Calculated properties

formula & symmetry & system & functional & result & observed \\
\hline
ordered AlP$_{0.2}$As$_{0.4}$Sb$_{0.4}$ & Cm & +2.4% axial strain along [001] at fixed cross-section & PBE & mean distance to the nearest neighbour 2.509 Å; shortest distance from Sb to its first shell of neighbours 2.655 Å; longest distance from Sb to its first shell of neighbours 2.723 Å & - \\
BiCuSCl$_2$ & Cmcm & uniaxial strain ε = +2% along [100] & LDA & mean electron mass 0.36 electron masses & - \\
ordered Cs$_{0.5}$Na$_{1.5}$S & C2/m & - & r²SCAN & energy of formation -1.22 eV per atom & - \\
zinc sulfate (ZnSO$_4$) & F$\bar{4}$3m & - & GLLB-SC & mean electron mass 0.53 electron masses & - \\
Ag$_4$ScLu$_3$ & Im$\bar{3}$m & lattice parameters set to ScCd$_3$Ag$_4$ values & LDA & density of states at the Fermi level 0.601 states/eV per atom & - \\
BeSnSe$_2$ & R$\bar{3}$m & - & r²SCAN & volume 20.7 Å³ per atom & - \\
HfY$_2$SiO$_7$ & Cm & - & LAK & mean electron mass 0.49 electron masses & - \\
C16 FeZr$_2$ & - & [001], [110] shear strain component = +3.38% & LDA & density of states within about 0.2 eV of the Fermi level 1.006 states/eV per atom; energy relative to the unstrained cell 1.718 meV/atom; shear stress 0.902 GPa & - \\
ordered Na$_{0.5}$Li$_{0.5}$NbO$_3$ & R3 & - & HSE06@PBE & calculated band gap 5.08 eV & - \\
Ni$_4$Pd$_4$CoFe$_3$ & Pmm2 & - & PBE & net moment 1.19 μB per atom & - \\
Ni$_8$CoPt$_3$ & Pmmm & - & PBE & net moment 0.67 μB per atom & - \\
Pb2BiTaO6 & P4/mmm & - & SevenNet-0 (machine-learned potential) & volume 15.7 Å³ per atom & - \\
diindium pentatelluride (In$_2$Te$_5$) & I4/m & - & PBEsol & density 6.195 g/cm³; mean distance to the nearest neighbour 2.856 Å; lattice constant a 7.987 Å; lattice constant c 7.292 Å; mean distance from the In site to its 4 nearest neighbours 2.829 Å & - \\
beta-NaFeO2-type zinc germanium nitride & - & +3% isotropic strain within the (001) plane & HSE06@PBE & calculated band gap 2.82 eV & unstrained ZnGeN2 (Pna21): band gap = 3.2 eV \\
TaSi5C3Ge3 & P3m1 & - & PBEsol & density of states within about 0.4 eV of the Fermi level 0.316 states/eV per atom & - \\
wurtzite gallium arsenide & - & uniaxial strain ε = +1.2% along [11$\bar{2}$0] & PBE & lowest optical phonon at the zone centre (negative if imaginary) 54.64 cm⁻¹ & - \\